tetragonal (P42/nmc) HfO2 with Ce on 12.5% of the cation sites, clamped to the polar phase's (111) plane at -2% biaxial strain, in its own lowest orientation, one quasi-random Hf28Ce4O64 cell | r2SCAN meta-GGA (remark: not checked against measurements; the tetragonal cell is distorted, and is tetragonal only on average) | one third of the trace of the optical dielectric tensor: 4.92
P42/nmc-phase HfO₂ with 12.5% Y and 6.25% Ti cation substitution, compensated by vacancies on 3.12% of the O sites, zero stress, one Hf₂₆Y₄Ti₂O₆₂ special quasirandom structure (SQS) | HSE06 hybrid DFT (remark: not checked against measurements; the tetragonal cell is distorted, and is tetragonal only on average) | one third of the trace of the optical dielectric tensor: 4.40
Hf₀.₅Zr₀.₅O₂ in the tetragonal P42/nmc phase with 12.5% lutetium and 12.5% tantalum substitution on the cation sublattice, zero stress, one Hf₁₂Zr₁₂Lu₄Ta₄O₆₄ special quasirandom structure (SQS) | r2SCAN meta-GGA (remark: not checked against measurements) | one third of the trace of the optical dielectric tensor: 4.87
tetragonal (P42/nmc) ZrO₂ doped with 6.25 at.% Ge (cation basis), epitaxial constraint: polar phase (001), biaxial strain -2%, orientation of lowest energy for this phase, 1 SQS, Zr₃₀Ge₂O₆₄ | r2SCAN meta-GGA (remark: not checked against measurements) | one third of the trace of the optical dielectric tensor: 5.02
monoclinic (P21/c) Hf₀.₅Zr₀.₅O₂ with Nb on 6.25% of cation sites and N on 3.12% of anion sites, zero stress, one Hf₁₅Zr₁₅Nb₂O₆₂N₂ special quasirandom structure (SQS) | HSE06 hybrid DFT (remark: not checked against measurements) | one third of the trace of the optical dielectric tensor: 4.56
polar orthorhombic (Pca21) ZrO2 with La on 6.25% of the cation sites, Ti on 3.12% of the cation sites and compensating vacancies on 1.56% of the O sites, stress-free, one quasi-random Zr29La2TiO63 cell | r2SCAN meta-GGA (remark: not checked against measurements) | one third of the trace of the optical dielectric tensor: 5.03
monoclinic HfO₂, space group P21/c, doped with lutetium (6.25% of cation sites) and containing 1.56% compensating oxygen vacancies, zero stress, one Hf₃₀Lu₂O₆₃ special quasirandom structure (SQS) | DFT-LDA (remark: not checked against measurements) | one third of the trace of the optical dielectric tensor: 4.92
vacancy-compensated Fe-doped Pca2₁ ZrO₂, Fe on 18.8% of cation sites and vacancies on 4.69% of O sites, zero stress, one Zr₂₆Fe₆O₆₁ special quasirandom structure (SQS) | r2SCAN meta-GGA (remark: not checked against measurements) | one third of the trace of the optical dielectric tensor: 5.23